{"compound": "Ag₄SnIn", "space_group": "P4/mmm", "method": "PBEsol", "remark": "without LO-TO splitting", "highest zone-center phonon frequency [cm⁻¹]": 145}
{"compound": "ordered AlAs₀.₄Sb₀.₆", "space_group": "Imm2", "method": "evGW0@PBEsol", "calculated band gap [eV]": 1.42}
{"compound": "MgSeO₄", "space_group": "I-4", "method": "HSE06", "lattice constant a [Å]": 5.427, "lattice constant c [Å]": 7.832, "density [g/cm³]": 2.408, "mean distance to the nearest neighbour [Å]": 1.682}
{"compound": "Pb₂CaBiBr₂Cl", "space_group": "P4/mmm", "method": "LAK", "calculated band gap [eV]": 0.00}